Calculated properties

Ca4CdSe5 [R-3m]; r2SCAN+rVV10; formation energy: -2.0 eV per atom